Within r2SCAN on HSE06 geometries, Pt on Si's site next to S on Si's site in diamond cubic Si in Fd-3m (charge 0, spin 1, about C3v symmetry, nucleus: Pt with 3 Si at 2.32 to 2.33 Å and 1 S at 2.42 Å, part of the defect and with the most spin) (remark: transition-metal guests' couplings missed their lab check; the ground state is unsure; sensitive to the k-mesh; much of the isotropic part may be the PAW potential's error; rough, as it's sensitive to the k-mesh; the orbital term is left out, and may be large; in a test radical the isotropic part was over 25% off the all-electron value) is found to have an isotropic ¹⁹⁵Pt hyperfine coupling a of -394 MHz.
Within r2SCAN on HSE06 geometries, a substitutional Pt impurity at the Si site (Pt_Si) in 3C-SiC (3C polytype, charge -1, spin 3/2, about Td symmetry, nucleus: Pt with 4 C at 2.07 Å, part of the defect and with the most spin) (remark: transition-metal guests' couplings missed their lab check; much of the isotropic part may be the PAW potential's error; the orbital term is left out, and may be large; in a test radical the isotropic part was over 25% off the all-electron value) is found to have an isotropic ¹⁹⁵Pt hyperfine coupling a of -402 MHz.